formula & system & functional & remark & specific resistance of one spin channel alone (spin up) [fΩ m²] & specific resistance of one spin channel alone (spin down) [fΩ m²] \\
\hline
Mn substituting for Ru at the Σ3 (111)[1$\bar{1}$0] symmetric tilt grain boundary in CsCl-type RuAl & solute coverage 6.49 atoms/nm² & PBEsol + Landauer transport & the same calculation in r2SCAN missed its lab check on pure metals' clean boundaries; the functionals differ widely on the added resistance; what a magnetic solute adds depends strongly on the functional; may not be converged & 2.02 & 8.48 \\